DFT results

PBE0-D3(BJ) on r2SCAN+rVV10 geometries gives the reaction Si-O + H2S → Si-SH + H-O of one molecule with one Si-O bond in PSG with a 1:8 P:Si atomic ratio (modeled as Si32P4O74) (site selected as typical, Si–O distance 1.61 Å, first shell of 4 O for the attacked Si and 2 Si for the leaving O, Si–O–Si = 158°) (remark: the glass is a bond-switching model) a calculated gap of the cell at Γ (before the molecule comes) of 7.79 eV, a calculated gap of the cell at Γ (with the molecule beside it, before it reacts) of 6.34 eV, a calculated gap of the cell at Γ (at the transition state) of 6.42 eV and a calculated gap of the cell at Γ (in the product) of 6.59 eV.
PBE0-D3(BJ) on r2SCAN+rVV10 geometries gives the reaction Ge-Ge + H2S → Ge-SH + H-Ge of one molecule with one Ge-Ge bond in GeSe in non-crystalline form (breaking one 2.59 Å bond picked to give a low-energy transition state, where the target Ge bonds to 3 Se and 1 Ge and the outgoing Ge to 2 Se and 2 Ge, making angles of 95°, 100° and 168° with the bond being broken) (remark: a learned potential made the glass) a calculated gap of the cell at Γ (before the molecule comes) of 1.92 eV, a calculated gap of the cell at Γ (with the molecule beside it, before it reacts) of 1.80 eV and a calculated gap of the cell at Γ (in the product) of 1.86 eV.
PBE0-D3(BJ) on r2SCAN+rVV10 geometries predicts that the reaction Hf-O + HCl → Hf-Cl + H-O of one molecule with one Hf-O bond in HfAl2O5 in non-crystalline form (single typical site, bond length 2.27 Å, first shell of target Hf: 7 O, of leaving O: 3 Al and 1 Hf, angles to the bond at O: 79°, 100°, 125°) (remark: a learned potential made the glass) has a calculated gap of the cell at Γ (before the molecule comes) of 6.58 eV.
PBE0-D3(BJ) on r2SCAN+rVV10 geometries gives the reaction La-O + HCl → La-Cl + H-O of one molecule with one La-O bond in La2O3 in non-crystalline form (at one 2.82 Å bond picked as typical, with the attacked La bonded to 6 O, and the leaving O to 5 La at angles of 81°, 85°, 93° and 175° to the bond) (remark: a learned potential made the glass; the molecule falls apart with no barrier; the attacked bond doesn't fully break) a calculated gap of the cell at Γ (in the product) of 5.72 eV.
r2SCAN+rVV10 gives the reaction Si-O + HCl → Si-Cl + H-O of one molecule with one Si-O bond in MgSiO3 in non-crystalline form (one typical bond, r(Si–O) = 1.73 Å, CN(attacked Si) = 4 O, CN(leaving O) = 2 Si + 1 Mg, θ at O = 120°, 132° relative to the bond) (remark: a learned potential made the glass) a calculated gap of the cell at Γ (before the molecule comes) of 4.24 eV.
PBE0-D3(BJ) on r2SCAN+rVV10 geometries predicts that the reaction Ga-O + HF → Ga-F + H-O of one molecule with one Ga-O bond in Ga2O3 in non-crystalline form (for one representative 2.01 Å Ga–O bond, attacked Ga coordinated by 6 O, leaving O by 3 Ga, at 107° and 131° to the breaking bond) (remark: a learned potential made the glass; the molecule falls apart with no barrier; the attacked bond doesn't fully break) has a calculated gap of the cell at Γ (in the product) of 4.37 eV.
PBE0-D3(BJ) on r2SCAN+rVV10 geometries predicts that the reaction Si-N + HCl → Si-Cl + H-N of one molecule with one Si-N bond in amorphous Hf2Si2O5N2 (at one 1.7 Å bond picked for a low transition state, with the attacked Si bonded to 3 O and 1 N, and the leaving N to 2 Si and 2 Hf at angles of 88°, 121° and 142° to the bond) (remark: a learned potential made the glass; the attacked bond doesn't fully break) has a calculated gap of the cell at Γ (in the product) of 5.05 eV.
PBE0-D3(BJ) on r2SCAN+rVV10 geometries gives the reaction Si-O + H2S → Si-SH + H-O of one molecule with one Si-O bond in amorphous Si-O-C network in which 9% of the atoms are C and none are H (model stoichiometry Si42C10O64) (scission of a representative 1.66 Å bond, with 3 O and 1 C around the attacked silicon and 2 Si subtending 129° at the leaving oxygen) (remark: the glass is a bond-switching model; a higher saddle may lie on the way) a calculated gap of the cell at Γ (at the transition state) of 6.14 eV.
PBE0-D3(BJ) on r2SCAN+rVV10 geometries gives the reaction Al-O + H2 → Al-H + H-O of one molecule with one Al-O bond in Al3O3N in non-crystalline form (for one 1.74 Å bond between the attacked Al (bound to 3 O, 1 N) and the leaving O (bound to 3 Al, at 117° and 126° to the bond), selected for a low-energy transition state) (remark: a learned potential made the glass) a calculated gap of the cell at Γ (before the molecule comes) of 5.61 eV and a calculated gap of the cell at Γ (with the molecule beside it, before it reacts) of 5.70 eV.
PBE0-D3(BJ) on r2SCAN+rVV10 geometries gives the reaction Hf-O + CH3OH → Hf-OCH3 + H-O of one molecule with one Hf-O bond in HfSiO4 in non-crystalline form (one site picked for a low-lying product, d(Hf–O) = 1.87 Å, ∠Hf–O–Hf = 149°, attacked Hf bound to 6 O, leaving O to 2 Hf) (remark: a learned potential made the glass) a calculated gap of the cell at Γ (before the molecule comes) of 6.71 eV and a calculated gap of the cell at Γ (with the molecule beside it, before it reacts) of 6.56 eV.
PBE0-D3(BJ) on r2SCAN+rVV10 geometries gives the reaction Si-O + H2S → Si-SH + H-O of one molecule with one Si-O bond in Si2N2O in non-crystalline form (single reaction site chosen for low ETS and low E_product, 1.63 Å bond, first shell of attacked Si: 3 O and 1 N, of leaving O: 2 Si, θ(Si–O–Si) = 120°) (remark: a learned potential made the glass) a calculated gap of the cell at Γ (before the molecule comes) of 5.91 eV and a calculated gap of the cell at Γ (with the molecule beside it, before it reacts) of 5.95 eV.
PBE0-D3(BJ) on r2SCAN+rVV10 geometries predicts that the reaction B-C + HBr → B-Br + H-C of one molecule with one B-C bond in Si28B24N54C8H10 model of amorphous SiBCN with 8 at.% hydrogen (for one typical 1.65 Å bond joining the target B (neighbors: 2 N, 1 C) to the leaving C (neighbors: 3 B, 1 Si, angles to this bond 103°, 113° and 117°)) (remark: the glass is a bond-switching model; this glass's gap and easiest reactions may be those of defects) has a calculated gap of the cell at Γ (before the molecule comes) of 4.09 eV.